{"compound": "thorium magnesium palladium germanide (ThMgPd2Ge2)", "space_group": "P-3m1, #164", "method": "r2SCAN meta-GGA", "mean Bader effective charge QB of Th [e]": 1.82, "mean Bader effective charge QB of Mg [e]": 1.62, "mean Bader effective charge QB of Pd [e]": -1.06, "mean Bader effective charge QB of Ge [e]": -0.66}
{"compound": "potassium chromium chloride (K3Cr2Cl9)", "space_group": "P6_3/m, #176", "method": "r2SCAN+U+rVV10", "mean Bader effective charge QB of K [e]": 0.89, "mean Bader effective charge QB of Cr [e]": 1.63, "mean Bader effective charge QB of Cl [e]": -0.66}
{"compound": "intermetallic Sr2LaPaBi4", "space_group": "P2/m, #10", "method": "r2SCAN+rVV10", "mean Bader effective charge QB of Sr [e]": 1.40, "mean Bader effective charge QB of La [e]": 1.55, "mean Bader effective charge QB of Pa [e]": 1.66, "mean Bader effective charge QB of Bi [e]": -1.50}
{"compound": "RhPt2", "space_group": "Immm", "method": "r2SCAN meta-GGA", "mean Bader effective charge QB of Rh [e]": 0.27, "mean Bader effective charge QB of Pt [e]": -0.14}
{"compound": "intermetallic MoMn4Zn", "space_group": "F-43m, #216", "method": "r2SCAN meta-GGA", "mean Bader effective charge QB of Mo [e]": 0.19, "mean Bader effective charge QB of Mn [e]": -0.06, "mean Bader effective charge QB of Zn [e]": 0.04}
{"compound": "intermetallic YPt2Au", "space_group": "P4/mmm, #123", "method": "r2SCAN meta-GGA", "mean Bader effective charge QB of Y [e]": 1.83, "mean Bader effective charge QB of Pt [e]": -0.68, "mean Bader effective charge QB of Au [e]": -0.46}
{"compound": "intermetallic CaMg3Ag2", "space_group": "P6/mmm, #191", "method": "r2SCAN meta-GGA", "mean Bader effective charge QB of Ca [e]": 1.40, "mean Bader effective charge QB of Mg [e]": 1.20, "mean Bader effective charge QB of Ag [e]": -2.50}
{"compound": "strontium copper silicide (SrCuSi2)", "space_group": "P2_1/m, #11", "method": "r2SCAN meta-GGA", "mean Bader effective charge QB of Sr [e]": 1.35, "mean Bader effective charge QB of Cu [e]": -0.34, "mean Bader effective charge QB of Si [e]": -0.50}
{"compound": "intermetallic Ti4Al5", "space_group": "I4/mmm, #139", "method": "r2SCAN meta-GGA", "mean Bader effective charge QB of Ti [e]": 0.68, "mean Bader effective charge QB of Al [e]": -0.54}
{"compound": "lanthanum tungsten oxide (La2WO6)", "space_group": "P2_12_12_1, #19", "method": "r2SCAN meta-GGA", "mean Bader effective charge QB of La [e]": 2.22, "mean Bader effective charge QB of W [e]": 3.12, "mean Bader effective charge QB of O [e]": -1.26}
{"compound": "intermetallic Y2HfCo", "space_group": "Pnma, #62", "method": "r2SCAN meta-GGA", "mean Bader effective charge QB of Y [e]": 1.26, "mean Bader effective charge QB of Hf [e]": -0.09, "mean Bader effective charge QB of Co [e]": -2.42}
{"compound": "intermetallic Sr2Ag6Zn", "space_group": "P-3m1, #164", "method": "r2SCAN meta-GGA", "mean Bader effective charge QB of Sr [e]": 1.38, "mean Bader effective charge QB of Ag [e]": -0.44, "mean Bader effective charge QB of Zn [e]": -0.11}